Computed values

diamond-cubic Ge (Fd-3m), N on Ge's site next to Si on Ge's site, at the measured lattice, charge 0, spin 1/2, about Cs symmetry, nucleus: Ge with 4 Ge at 2.44 to 2.45 Å, 2.44 Å from the atom with the most spin by HSE06 (remark: the isotropic part lacks core polarization) → isotropic component of the germanium-73 hyperfine tensor -3.73 MHz, ⁷³Ge dipolar hyperfine constant T (A∥ = a_iso + 2T) -1.79 MHz